DFT results

We ran transition-state theory on rev-vdW-DF2//r2SCAN+rVV10 on the reaction Hf(NMe2)4 → HfC8H24N4(H)* (in which the surface's O-H bond parts, with what it took from the surface in brackets; Hf(NMe2)4 = tetrakis(dimethylamido)hafnium) at a full inhibitor layer of butyl(dimethylamino)dimethylsilane (bound by SiMe2(nBu)(NMe2) + H* → SiC6H15* + C2H7N; 2.5 per nm²) on amorphous HfO2 with 6.7 OH per nm² (1.19 nm² cell, gas at 10 Pa) (remark: not checked against measurements; a product has no bond to the surface, and might desorb; one patch of a glass that a learned potential made; the product can fall back, so it assumes a further step that takes 1 s; with estimated vibrations) and found that its log10 of the net rate per site in s⁻¹, ignoring competing reactions (150 °C) is -23.0, its log10 of the net rate per site in s⁻¹, ignoring competing reactions (250 °C) is -22.6 and its log10 of the net rate per site in s⁻¹, ignoring competing reactions (350 °C) is -22.3.
We ran transition-state theory on r2SCAN+rVV10 on the reaction [C3H5O]* + Ru(tmm)(CO)3 → [C3H5O]Ru(tmm)(CO)2* + CO (Ru(tmm)(CO)3 = tricarbonyl(trimethylenemethane)ruthenium) at a full inhibitor layer of acetone (bound by acetone → C3H5O* + ½ H2; 4.4 per nm²), less one molecule per cell, on bare Ru(0001) (1.57 nm² cell, gas at 10 Pa) (remark: not checked against measurements; a lower path may exist; from a constrained structure, not a true saddle; the top may be a constrained point on the way into the layer; with estimated vibrations) and found that its log10 of the prefactor of the reaction from the adsorbed state in s⁻¹ (250 °C) is 12.5 and its log10 of the rate constant of the reaction from the adsorbed state in s⁻¹ (250 °C) is 8.9.